[r2SCAN] tetragonal In2Al (I4/mcm): optical dielectric constant (real part, 633 nm) = -44, imaginary relative permittivity (2nk) at 633 nm = 20
[r2SCAN] NaCd2AlS4 (I-42m): ΔEf = -1.11 eV/atom